DFT results

NbPS (space group Immm), compare: mixture by BEEF-vdW against the same mixture relaxed again -> ΔE vs. competing-phase mixture (BEEF-vdW) 58 meV per atom